Computed values

NH2- and H-passivated Si(100)-2×1 (one of each per dimer, NH2 lining one side of the row and H the other), Si atom (bonded to 2 H and 2 I, and to N of the surface) of intact adsorbed SiH2I2, coverage 0.85 per nm² / HSE06 ΔSCF on r2SCAN+rVV10 geometries (remark: its lab check passed, but had no case like this; at best metastable, as a reacted form is lower) / core-level Si 2p3/2 binding energy (from the vacuum level of the adsorbate-free surface, calibrated to one measured line) 105.60 eV / core-level Si 2p3/2 binding-energy shift (relative to the substrate's own line) 2.25 eV
amorphous HfO2 with 6.7 OH per nm², then modified (added HF: 6.7 per nm²), recoil ejection of H2O from the surface, kick along the outward normal to the group H2O as a whole, which has no covalent bonds to the surface and whose H is outermost, 1.19 nm² cell at 0 K / HSE06 on r2SCAN geometries (remark: not checked against measurements; a learned potential made the glass) / frozen-atom removal energy (to take neutral H2O far away with every atom frozen) 0.97 eV
bare MgO(100), F atom (bonded to C; F-C 1.31 Å; one of 2 alike) of intact adsorbed hexafluorobutadiene, coverage 0.71 per nm² / r2SCAN ΔSCF on r2SCAN+rVV10 geometries (remark: its lab check passed, but had no case like this; at best metastable, as a reacted form is lower) / core-level F 1s binding energy (from the vacuum level of the adsorbate-free surface, calibrated to one measured line) 692.78 eV
ligand redistribution RuOF4(g) + Zn(C2H5)2(g) → RuO(C2H5)F3(g) + Zn(C2H5)F(g) / PW6B95-D3(BJ)//ωB97X-D3(BJ) (ωB97X-V for some structures) (remark: not checked against measurements; a lower saddle may exist) / activation enthalpy at 298 K (from separated reactants, singlet path) -26.2 kJ/mol
α-cristobalite SiO2(101) with 4.9 single silanols per nm², band of the bend of CH bonded to two C and Hf (mixed with the C-C stretch of CH bonded to two C and Hf; the 4th highest in wavenumber of 6 such; 2 modes per cell) at the reacting site before the step O-Hf(C5H5)(NMe2)(OH)* + H2O → O-Hf(C5H5)(OH)2* + HNMe2 (earlier: HfCp(NMe2)3 binds at O-H and loses NMe2 as HNMe2, then H2O replaces the grafted group's NMe2 with OH, releasing HNMe2), 1.6 nm² cell / r2SCAN+rVV10 (remark: such values missed their lab check in r2SCAN+rVV10) / harmonic wavenumber (intensity-weighted mean) 1034 cm-1 / harmonic wavenumber with D in place of H 784 cm-1
4H-silicon carbide, complex formed by a Cl atom occupying a C lattice site and a Sc atom occupying a Si lattice site, in its lowest form at each charge / DFT (r2SCAN) (remark: not checked against measurements) / relaxation volume (charge +2, Fermi level at the valence band top) 18.8 Å³ / relaxation volume (charge +2, Fermi level at the conduction band bottom) 19.5 Å³ / slope of the formation energy with tensile biaxial strain in the (001) plane (charge +2, Fermi level at the valence band top) -720 meV/% / slope of the formation energy with tensile strain under uniaxial stress along [100] (charge +2, Fermi level at the valence band top) -288 meV/%
wurtzite gallium nitride, complex formed by a S atom occupying a N lattice site and a Ga vacancy defect, charge -2, Cs symmetry, local vibrational mode: the 2nd highest of 4, in a phonon gap / DFT (r2SCAN) (remark: its lab check passed, but had no case like this) / harmonic wavenumber 401 cm-1 / harmonic wavenumber (³⁴S in place of ³²S at the defect's S) 396 cm-1
β-Ga2O3 (C2/m), Ti on Ga's site, charge 0, spin 1/2, on the Ga site with 6 O at a mean 2.00 Å, about Cs symmetry, nucleus: Ga with 4 O at 1.83 to 1.86 Å, 3.45 Å from the atom with the most spin, mean of 2 alike / hybrid DFT (HSE06) / quadrupole coupling eQVzz/h of ⁶⁹Ga 14.7 MHz / field-gradient asymmetry η 0.84 / net spin on the atom (in its Voronoi cell) 0.001 electrons
β-Si3N4(0001) surface terminated with 6.0 NH2 and 6.0 NH per nm², band of the torsion of NH2 bonded to N (mixed with the skeletal bend at Mo bonded to four F and two N; one mode per cell) at the reacting site after the step N-MoF5* + N2H4 → N-MoF4(NHNH2)* + HF (earlier: MoF6 binds at N-H and loses F as HF; one surface proton had also moved), 1.5 nm² cell / DFT (PBEsol) (remark: not checked against measurements; the product may have lower forms; less sure, as it couples to atoms that were held) / infrared intensity (per cell, field normal to the surface) 0.9 km/mol
the gas-phase ligand exchange SiBr4 + TiCl4 → SiBr3Cl + TiBrCl3 / ωB97X-D3(BJ) / Si-Br distance (reacting bond in the first reactant) 2.18 Å / Si-Br Mayer bond order (reacting bond in the first reactant) 1.26 / Hirshfeld charge on the Si in the first reactant 0.25 e / Ti-Cl distance (reacting bond in the second reactant) 2.16 Å / Ti-Cl Mayer bond order (reacting bond in the second reactant) 1.20 / Hirshfeld charge on the Ti in the second reactant 0.42 e
ZrSiO4 (I41/amd), vacancy of Si, net spin 2 μB at charge 0 and 1 μB at charge -1 / HISS (remark: the same atoms are lower as another defect; such values missed their lab check) / emission width at 0 K (electron capture at charge 0) 0.68 eV / emission width at 0 K (hole capture at charge -1) 0.62 eV
reaction Ir(cod)(Cp)* → Ir(Cp)* + cod* on Ir(211) precovered with 5.5 H per nm², 1.82 nm² cell, cod: 1,5-cyclooctadiene / rev-vdW-DF2 (remark: this method missed its lab check on clean surfaces' barriers; an adsorbate's ring lies on the surface, and has nearly left its metal; the barrier may be far too high, as the path may not begin at the reactant's lowest pose; DFT didn't follow the whole path) / activation barrier from the adsorbed reactant 1.77 eV
amorphous In-Ga oxide (In:Ga = 3:1), O atom (bonded to 1 In and 2 Ga; 2.35 Å from the defect) at an O vacancy holding two H (charge +2; as one H on metal and a hydroxyl; the missing O was bonded to 2 In and 2 Ga; nearest metals Ga at 1.8 Å, In at 2.4 Å, Ga at 2.4 Å, In at 2.4 Å and Ga at 3.4 Å) / DFT (r2SCAN) (remark: not checked against measurements; a learned potential made the glass; without the cell's charged background, about 0.2 eV higher per unit of positive charge; with the core hole its sign may differ) / initial-state O 1s binding-energy shift (relative to its element's mean in the defect-free film) 0.37 eV / initial-state O 1s binding-energy shift (relative to the same atom without the defect) 0.22 eV
zinc blende GaN co-doped with 4.17% Mg and 4.17% Sn on the cation sites, stress-free, one quasi-random Ga44Mg2Sn2N48 cell / r2SCAN+rVV10 / volume per cation site 23.02 Å³
C-type yttria, complex formed by a Zr atom occupying an Y lattice site and an O interstitial, charge -1, on the Y site with 6 O at 2.25 to 2.33 Å, atom: Y with 7 O at 2.25 to 2.45 Å, 2.3 Å from the defect / HSE06 ΔSCF on r2SCAN geometries (remark: such values missed their lab check, which had only other elements) / core-level Y 3d binding-energy shift (relative to the same site in the perfect crystal) -0.35 eV / core-level Y 3d binding-energy shift (relative to the mean over Y's sites in the perfect crystal) -0.38 eV
Zr atom inserted into amorphous Ti35Al15N50, relaxed from the largest voids, mean over sites / RPBE on r2SCAN geometries (remark: the same calculation in r2SCAN missed its lab check; a learned potential made the glass; an estimate, as the glass settled further at some sites; the glass settled further at some sites; single hops understate the barrier to diffusion) / solution energy at the easiest hop's saddle (against bulk Zr) 0.92 eV
4H-SiC (P63mc) with Mn on 6.25% of the C sites (3.0×10²¹ cm⁻³), periodic array of neutral dopants, site beside 4 Si (hexagonal), at the undoped r2SCAN lattice, site symmetry m, no spin-orbit coupling / TASK on r2SCAN geometries (remark: not checked against measurements; another form is close in energy, and other methods may prefer it) / calculated mean energy of the second-lowest minority-spin impurity band in the gap (above the valence band edge) 0.94 eV / calculated bottom of the second-lowest minority-spin impurity band in the gap (above the valence band edge) 0.63 eV / calculated top of the second-lowest minority-spin impurity band in the gap (above the valence band edge) 1.46 eV / filling of the second-lowest minority-spin impurity band in the gap 100 % / share on Mn of the second-lowest minority-spin impurity band in the gap 57 % / share on Mn's neighbors of the second-lowest minority-spin impurity band in the gap 19 %
the reaction Rh(cod)* → Rh(cyclo[CH2CH2CHCHCH2CHCHCH])* + H* on Rh(100), cod: 1,5-cyclooctadiene / optB88-vdW//rev-vdW-DF2 (remark: the same calculation in rev-vdW-DF2 missed its lab check) / activation barrier from the adsorbed reactant 0.97 eV
decomposition of *CH3OH to *CH3 and *OH on C6H6-modified Mo(321) (C6H6 coverage 1.2 nm⁻²), 1.67 nm² cell / rev-vdW-DF2 (remark: this method missed its lab check on clean surfaces' barriers) / activation barrier from the adsorbed reactant 0.79 eV / reverse activation barrier from the separately adsorbed products 3.03 eV
hydroxylated (0001) surface of α-Al2O3 at a bridging OH coverage of 15.3 nm⁻², band of the O-H stretch of OH bonded to two Al (3 modes per cell) at the reacting site after the step O-H* + (O)2MoF4* → (O)3MoF3* + HF (earlier: MoF6 binds at O-H and loses F as HF, then the grafted group loses F as HF to another O-H), 1.4 nm² cell / DFT (PBEsol) (remark: the product may have lower forms) / mean length of the stretching bonds 0.972 Å
gaseous tBuI, name: tert-butyl iodide / binary-encounter-Bethe (BEB) theory on G0W0 levels//ωB97X-D3(BJ) (remark: this method missed its lab check) / peak total electron-impact ionization cross section 17.3 Å²
C interstitial in an electrode/dielectric/electrode stack of amorphous HfO2 between TiN(001), in the electrode's outer plane at interface 1, 8.6×10¹³ per cm² / DFT (r2SCAN) (remark: one site in one model) / length of the C atom's shortest bond, to N 1.340 Å / Bader charge of the C atom -0.71 e
dissociation of adsorbed Ru(1,3-cyclohexadiene)(CO)3 into Ru(cyclo[CH2CHCHCHCHCH])(CO)3* and H* over Ru(10-15) at a precoverage of 5.9 NH per nm², 1.69 nm² cell, chd: 1,3-cyclohexadiene / harmonic transition-state theory on rev-vdW-DF2 (remark: this method missed its lab check on clean surfaces' barriers; the layer rearranges into a higher form than its reference, and a lower one may exist; the search may have missed a lower arrangement of the layer; DFT didn't follow the whole path; may be too fast, as any rise to the separated fragments isn't counted) / log10 of the reaction probability per collision from the gas (300 °C, if the layer doesn't block it) 0.0
clean (-111) face of ZrO2 in the monoclinic phase, F atom (bonded to Si, and to Zr of the surface; F-Si 1.67 Å, F-surface Zr 2.35 Å) of intact adsorbed SiF4, coverage 0.75 per nm² / r2SCAN ΔSCF on r2SCAN+rVV10 geometries (remark: its lab check passed, but had no case like this; at best metastable, as a reacted form is lower) / core-level F 1s binding energy (from the vacuum level of the adsorbate-free surface, calibrated to one measured line) 691.84 eV
antipolar o-Hf0.5Zr0.5O2 (100) film (Pbca, freestanding, 6 cation layers thick), indexed on a 10.0 × 5.2 × 5.1 Å cell, Hf and Zr in alternate planes, with 2 HCl taken up on each face per 27 Å² cell / HSE06 on r2SCAN+rVV10 geometries (remark: not checked against measurements; sensitive to the arrangement of H; the k-mesh can miss a band edge) / ionisation energy (mean of both faces) 8.64 eV / electron affinity (mean of both faces) 3.94 eV / calculated band gap (counting any surface states) 4.70 eV
Pt on Si's site with added H near the interface of Si3N4 on Si(001), 3.9 Å into the Si from interface 1 / hybrid DFT (HSE06) (remark: one site in one model; not checked against measurements) / binding energy (positive if bound) relative to interstitial H 8.5 Å into the Si (Fermi level at the VBM of Si) 0.75 eV / binding energy (positive if bound) relative to interstitial H 8.5 Å into the Si (Fermi level at mid-gap of Si) 1.12 eV / binding energy (positive if bound) relative to interstitial H 8.5 Å into the Si (Fermi level at the CBM of Si) 1.49 eV